We ran r2SCAN+rVV10 shifted to the HSE06 gap on LiMnO4·3H2O (space group P63mc, #186) and found that its refractive index at long wavelengths is 1.96, its electronic permittivity is 3.83, its refractive index at 589 nm is 2.08, its birefringence at long wavelengths is 0.031, its birefringence at 589 nm is 0.025 and its Abbe number is 9.2.

When LiAgBi2S4 (space group P2/m, #10) is calculated with r2SCAN shifted to the HSE06 gap + spin-orbit coupling, the refractive index at long wavelengths is 3.68, the electronic permittivity is 13.5, the refractive index at 589 nm is 4.42, the birefringence at long wavelengths is 0.223, the birefringence at 589 nm is 0.269 and the onset of direct absorption at 1 per μm is 1.44 eV.

We ran r2SCAN shifted to the HSE06 gap on delafossite AgRhO2 and found that its refractive index at long wavelengths is 2.82, its electronic permittivity is 7.95, its refractive index at 589 nm is 3.18, its birefringence at long wavelengths is 0.007, its birefringence at 589 nm is 0.173 and its onset of direct absorption at 1 per μm is 2.45 eV.

We ran r2SCAN shifted to the HSE06 gap on BaEu(OH)2Cl2 (space group P3m1, #156) and found that its refractive index at long wavelengths is 1.68, its electronic permittivity is 2.82, its refractive index at 589 nm is 1.72, its birefringence at long wavelengths is 0.007, its birefringence at 589 nm is 0.010 and its onset of direct absorption at 1 per μm is 3.15 eV.

When Suzuki-type Li6MgCl8 is calculated with r2SCAN shifted to the HSE06 gap, the refractive index at long wavelengths is 1.70, the electronic permittivity is 2.89, the refractive index at 589 nm is 1.72, the Abbe number is 52, the onset of direct absorption at 1 per μm is 7.52 eV and the calculated onset above band gap is 0.01 eV.

We ran r2SCAN+rVV10 shifted to the HSE06 gap on NaCaSmBr6 (space group P-31c, #163) and found that its refractive index at long wavelengths is 1.80, its electronic permittivity is 3.24, its refractive index at 589 nm is 1.84, its birefringence at long wavelengths is 0.018, its birefringence at 589 nm is 0.020 and its Abbe number is 30.

We ran r2SCAN shifted to the HSE06 gap on Ba3Sc4O9 (space group R-3m, #166) and found that its refractive index at long wavelengths is 2.01, its electronic permittivity is 4.04, its refractive index at 589 nm is 2.05, its birefringence at long wavelengths is 0.061, its birefringence at 589 nm is 0.068 and its Abbe number is 36.

When PbUV2O9 (space group P21/c) is calculated with r2SCAN shifted to the HSE06 gap, the refractive index at long wavelengths is 2.08, the electronic permittivity is 4.32, the refractive index at 589 nm is 2.15, the birefringence at long wavelengths is 0.055, the birefringence at 589 nm is 0.067 and the Abbe number is 22.

We ran r2SCAN shifted to the HSE06 gap on CaMgB6O8(OH)6·3H2O (space group P2/c) and found that its refractive index at long wavelengths is 1.53, its electronic permittivity is 2.35, its refractive index at 589 nm is 1.54, its birefringence at long wavelengths is 0.046, its birefringence at 589 nm is 0.046 and its Abbe number is 90. In experiments on it, the refractive index is 1.53 (hydroboracite, at 589 nm, anisotropic crystal).

When BaMgCr2O8 (space group P-3m1, #164) is calculated with r2SCAN shifted to the HSE06 gap, the refractive index at long wavelengths is 1.96, the electronic permittivity is 3.85, the refractive index at 589 nm is 2.03, the birefringence at long wavelengths is 0.022, the birefringence at 589 nm is 0.032 and the Abbe number is 18.

When PbSe3 (space group P21/m, #11) is calculated with r2SCAN+rVV10 shifted to the HSE06 gap, the refractive index at long wavelengths is 4.18, the electronic permittivity is 17.5, the refractive index at 589 nm is 4.01, the birefringence at long wavelengths is 0.528, the birefringence at 589 nm is 1.077 and the onset of direct absorption at 1 per μm is 0.61 eV.

We ran r2SCAN+U shifted to the HSE06 gap on NiCo2F6 (space group P42/mnm, #136) and found that its refractive index at long wavelengths is 1.55, its electronic permittivity is 2.39, its refractive index at 589 nm is 1.56, its birefringence at long wavelengths is 0.022, its birefringence at 589 nm is 0.023 and its Abbe number is 65.

We ran r2SCAN shifted to the HSE06 gap on Li4SeO5 (space group C2/c, #15) and found that its refractive index at long wavelengths is 1.70, its electronic permittivity is 2.88, its refractive index at 589 nm is 1.72, its birefringence at long wavelengths is 0.033, its birefringence at 589 nm is 0.036 and its Abbe number is 51.

When SrHgZnF6 (space group P-31c, #163) is calculated with r2SCAN shifted to the HSE06 gap, the refractive index at long wavelengths is 1.52, the electronic permittivity is 2.31, the refractive index at 589 nm is 1.53, the birefringence at long wavelengths is 0.033, the birefringence at 589 nm is 0.035 and the Abbe number is 59.

When C13H13ClO5 (space group C2) is calculated with r2SCAN+rVV10 shifted to the HSE06 gap, the refractive index at long wavelengths is 1.78, the electronic permittivity is 3.16, the refractive index at 589 nm is 1.84, the birefringence at long wavelengths is 0.391, the birefringence at 589 nm is 0.473 and the Abbe number is 15.

We ran r2SCAN shifted to the HSE06 gap on Ba6AmO8 (space group Fm-3m, #225) and found that its refractive index at long wavelengths is 1.89, its electronic permittivity is 3.55, its refractive index at 589 nm is 1.95, its onset of direct absorption at 1 per μm is 2.58 eV, its calculated onset above band gap is 0.13 eV and its onset of direct absorption at 10 per μm is 5.33 eV.

When CsKPtSe2 (space group Imm2, #44) is calculated with r2SCAN+rVV10 shifted to the HSE06 gap, the refractive index at long wavelengths is 2.38, the electronic permittivity is 5.66, the refractive index at 589 nm is 2.58, the birefringence at long wavelengths is 0.617, the birefringence at 589 nm is 0.832 and the onset of direct absorption at 1 per μm is 2.69 eV.

When Cd(NH2)I (space group Pmma, #51) is calculated with r2SCAN+rVV10 shifted to the HSE06 gap, the refractive index at long wavelengths is 1.99, the electronic permittivity is 3.96, the refractive index at 589 nm is 2.05, the birefringence at long wavelengths is 0.086, the birefringence at 589 nm is 0.104 and the Abbe number is 23.

When Ra2MnZrO6 (space group Fm-3m) is calculated with r2SCAN+U shifted to the HSE06 gap, the refractive index at long wavelengths is 2.30, the electronic permittivity is 5.28, the refractive index at 589 nm is 2.41, the Abbe number is 13, the onset of direct absorption at 1 per μm is 3.21 eV and the calculated onset above band gap is 0.03 eV.

We ran r2SCAN+rVV10 shifted to the HSE06 gap on KLiAgBr3 (space group P21/m, #11) and found that its refractive index at long wavelengths is 1.81, its electronic permittivity is 3.28, its refractive index at 589 nm is 1.85, its birefringence at long wavelengths is 0.029, its birefringence at 589 nm is 0.032 and its Abbe number is 30.

We ran r2SCAN+U+rVV10 shifted to the HSE06 gap on Tl2NiI2Cl2 (space group Fmmm, #69) and found that its refractive index at long wavelengths is 2.21, its electronic permittivity is 4.87, its refractive index at 589 nm is 2.43, its birefringence at long wavelengths is 0.155, its birefringence at 589 nm is 0.428 and its onset of direct absorption at 1 per μm is 2.16 eV.

We ran r2SCAN shifted to the HSE06 gap on BaYPuO6 (space group P-31c) and found that its refractive index at long wavelengths is 2.03, its electronic permittivity is 4.12, its refractive index at 589 nm is 2.12, its birefringence at long wavelengths is 0.132, its birefringence at 589 nm is 0.152 and its Abbe number is 14.

When C12H14N2O4SZn (space group P-1, #2) is calculated with r2SCAN+rVV10 shifted to the HSE06 gap, the refractive index at long wavelengths is 1.77, the electronic permittivity is 3.14, the refractive index at 589 nm is 1.82, the birefringence at long wavelengths is 0.354, the birefringence at 589 nm is 0.412 and the Abbe number is 21.

When Mn3Fe2Nb(PO4)6 (space group P1, #1) is calculated with r2SCAN+U shifted to the HSE06 gap, the refractive index at long wavelengths is 1.84, the electronic permittivity is 3.39, the refractive index at 589 nm is 1.93, the birefringence at long wavelengths is 0.133, the birefringence at 589 nm is 0.207 and the onset of direct absorption at 1 per μm is 2.34 eV.

When Cu2CoFe3(PO4)6 (space group R3, #146) is calculated with r2SCAN+U shifted to the HSE06 gap, the refractive index at long wavelengths is 2.72, the electronic permittivity is 7.38, the refractive index at 589 nm is 1.37, the birefringence at long wavelengths is 0.208, the birefringence at 589 nm is 0.159 and the onset of direct absorption at 1 per μm is 1.10 eV.

When Cs2CuHgF6 (space group I4/mmm, #139) is calculated with r2SCAN shifted to the HSE06 gap, the refractive index at long wavelengths is 1.62, the electronic permittivity is 2.61, the refractive index at 589 nm is 1.64, the birefringence at long wavelengths is 0.033, the birefringence at 589 nm is 0.039 and the Abbe number is 41.

We ran r2SCAN shifted to the HSE06 gap on FrTmO2 (space group P63/mmc, #194) and found that its refractive index at long wavelengths is 1.98, its electronic permittivity is 3.91, its refractive index at 589 nm is 2.01, its birefringence at long wavelengths is 0.070, its birefringence at 589 nm is 0.068 and its Abbe number is 37.

When KPb2CeSe4 (space group P2/m, #10) is calculated with r2SCAN+rVV10 shifted to the HSE06 gap, the refractive index at long wavelengths is 2.74, the electronic permittivity is 7.50, the refractive index at 589 nm is 3.00, the birefringence at long wavelengths is 0.125, the birefringence at 589 nm is 0.174 and the onset of direct absorption at 1 per μm is 2.49 eV.

When NaUI4Cl2 (space group C2, #5) is calculated with r2SCAN+U shifted to the HSE06 gap, the refractive index at long wavelengths is 2.07, the electronic permittivity is 4.30, the refractive index at 589 nm is 2.57, the birefringence at long wavelengths is 0.128, the birefringence at 589 nm is 0.175 and the onset of direct absorption at 1 per μm is 1.98 eV.

When LaBiO2S (space group P3m1, #156) is calculated with r2SCAN shifted to the HSE06 gap + spin-orbit coupling, the refractive index at long wavelengths is 2.59, the electronic permittivity is 6.70, the refractive index at 589 nm is 2.78, the birefringence at long wavelengths is 0.046, the birefringence at 589 nm is 0.052 and the Abbe number is 10.

When K2Cu2NpTe4 (space group C2/m, #12) is calculated with r2SCAN+rVV10 shifted to the HSE06 gap, the refractive index at long wavelengths is 2.99, the electronic permittivity is 8.94, the refractive index at 589 nm is 2.36, the birefringence at long wavelengths is 0.654, the birefringence at 589 nm is 1.105 and the onset of direct absorption at 1 per μm is 0.77 eV.

When Rb2K3InI6 (space group C2/m, #12) is calculated with r2SCAN+rVV10 shifted to the HSE06 gap, the refractive index at long wavelengths is 1.84, the electronic permittivity is 3.38, the refractive index at 589 nm is 1.90, the birefringence at long wavelengths is 0.009, the birefringence at 589 nm is 0.011 and the Abbe number is 17.